First-principles data

[r²SCAN+rVV10] (101)-oriented alpha-cristobalite SiO2 with a silanol number of 4.9 OH/nm2 (all single silanols), reaction O-AlMe2* + H2O2 → O-AlMe(OMe)* + H2O (oxidant's insertion; following O-H* + AlMe3 → O-AlMe2* + CH4; the grafted Al is bonded to one O and one OH of the surface), cell area 1.63 nm²: vacuum-referenced highest occupied level of the unreacted slab = -6.67 eV, position of the initial slab's lowest empty electronic state relative to E_vac = -1.56 eV, vacuum-referenced highest occupied level of the reacted slab once any volatile product has desorbed = -6.85 eV, E_LUMO − E_vac of the slab after reaction, with any gaseous byproduct removed = -1.55 eV
[HSEsol] monoclinic HfO2 (P21/c), Sc–Li defect pair (Sc_{Hf}–Li_{i}), charge-state-specific ground-state geometry (remark: not checked against measurements): lowest principal value of the force dipole tensor at defect charge q = 0 (positive when it dilates the crystal) = -2.6 eV, median of the three elastic dipole tensor eigenvalues for the defect with charge 0 (positive when the crystal tends to expand) = 0.3 eV, elastic dipole tensor, max. principal value (q = 0, > 0 for expansion) = 7.5 eV
[ωB97M-V/SMD//B3LYP-D4] the aqueous cleavage of the Si-Ge bond of Si(GeH3)2(OH)-GeH3 (a cluster model of SiGe) by HF2⁻ with NH4⁺, 3 further explicit waters, etchant at 1 mol/L, its parts already together, associative path (remark: this method missed its lab check; ωB97M-V's barriers for Ge and SiGe are far above those from measured etch rates): largest free energy barrier at 25 °C measured from the reactants or any preceding minimum = 59.5 kJ mol⁻¹, log10(k_Eyring/s⁻¹) per bond at 25 °C with 1 mol/L pre-associated etchant = 2.4
[r²SCAN ΔSCF on HSE06 geometries] 4H-SiC/SiO2 heterostructure formed on the polar faces, C atom (bonded to 3 Si at 1.88 to 1.90 Å and 1 P at 1.89 Å; bonded to the added P; 1.4 Å into the 4H-SiC from the interface at the Si face (0001) of 4H-SiC) at a Si dangling bond (backed by three C) with P in place of the Si (charge 0; 0.6 Å into the 4H-SiC from the interface at the Si face (0001) of 4H-SiC) in a stack (remark: atoms' shifts narrowly missed their lab check; one small model of the interface): C 1s core-level shift (CLS) referenced to the average binding energy inside the 4H-SiC with the defect absent = 0.32 eV
[r²SCAN+rVV10] Mo(110) with 0.5 ML O in threefold hollows, (2×1), gain peak (mostly the wag of NH2 bonded to Mo and N) in the infrared difference spectrum (after less before, reacting groups only, field normal to the surface, 20 cm-1 line width) of the step N2H4 → NHNH2* + H* (N2H4 dissociates at a bond to H), 1.1 nm² surface cell (remark: not checked against measurements; the product may have lower forms): IR intensity increase ΔI per cell, as one line of the same peak height = 19 km/mol
[HSE06 hybrid DFT] 4H-SiC (P63mc), B–P defect pair (BC–PSi), 4H polytype, charge +1, spin 1/2, on the quasi-cubic site of C and the quasi-cubic site of Si, about C1 symmetry, nucleus: Si with 4 C at 1.88 to 1.91 Å, 4.78 Å from the atom with the most spin, mean of 2 alike (remark: rough, as it's sensitive to the k-mesh; the isotropic part lacks core polarization): isotropic ²⁹Si hyperfine parameter A_iso = 10.7 MHz, anisotropic part b of the silicon-29 hyperfine interaction (where A∥ = a + 2b) = -3.48 MHz
[r²SCAN + one-dimensional multiphonon theory with HSE06 coupling] InGaZnO4 (P2/m), Al on Ga's site next to a vacancy of Zn, with its cations ordered, net spin 1 μB at charge -1 and 0 μB at charge -2 (remark: one charge is never the lowest (negative U); from an extrapolated curve; near or past the s-wave limit, so it only shows fast capture; such values missed their lab check badly, and real capture can be far faster): direct multiphonon hole capture cross-section at 300 K, charge state -2 = 3.7e-14 cm²
[r²SCAN with HSE06 band edges] rhombohedral perovskite LaAlO3, Ce at the Al position (CeAl) (remark: a further charge may be stable; not checked against measurements): maximum stable charge state = 1 e, lowest charge state that is stable = 0.00 e
[r²SCAN with half a core hole] a-Ga-Zn-O (cation ratio Ga:Zn = 1:2), O atom (of a hydroxyl; neighbours Zn at 1.97 Å (which has 4 O), Zn at 2.01 Å (5 O), Zn at 2.05 Å (4 O); H at 0.980 Å; 0.98 Å from the defect) at interstitial H (charge +1; as a hydroxyl; nearest metals Zn at 2.3 Å, Zn at 2.4 Å, Ga at 2.5 Å, Zn at 2.5 Å and Zn at 2.6 Å), broadened by 1 eV, energy scale aligned to the experimental peak of ZnO (remark: such values missed their lab check; a learned potential made the glass): photon energy at which the O K-edge absorption cross section first reaches 0.25 Mb = 534.37 eV, center of gravity of the O K-edge absorption from 528 to 548 eV = 540.30 eV, position of the 1st of 2 absorption peaks at the O K edge = 539.6 eV, absorption peak position E_peak at the O K edge (peak 2 of 2) = 543.5 eV
[ωB97M-V//r²SCAN+rVV10] β-ZrF4(100) with one added ZrF4 unit, reaction Zr(OCH3)* + F* + Si(CH3)3(OCH3)(g) → Zr(OCH3)2* + SiF(CH3)3(g) at the added Zr atom (originally bonded to 6 F), 1.54 nm² cell (remark: not checked against measurements; a state may be metastable): reaction energy of the ligand's uptake = -0.41 eV
[rev-vdW-DF2] SiFCH3(ads) → SiCH3(ads) + F(ads) on Si-terminated Mo5Si3(110) (remark: this method missed its lab check): reaction barrier measured from the adsorbed reactant = 0.76 eV
[r²SCAN ΔSCF on r²SCAN+rVV10 geometries] amorphous Ta2O5 bearing 4.7 OH groups per square nanometer, O atom (bonded to H and C; donating an H bond to O) of intact adsorbed acetic acid, at a coverage of 0.79/nm² (remark: its lab check passed, but had no case like this; one small patch, and a learned potential made the glass; the surface is metastable, as it has a lower form; at best metastable, as a reacted form is lower): binding energy Eb of the oxygen 1s level with respect to the vacuum level of the surface without adsorbates (calibrated to one measured line) = 538.66 eV, O 1s binding energy shift relative to the substrate peak = 3.43 eV, initial-state component of the O 1s binding energy shift with respect to the substrate line = 1.79 eV, O 1s XPS shift due to final-state effects, measured from the substrate's own peak = 1.64 eV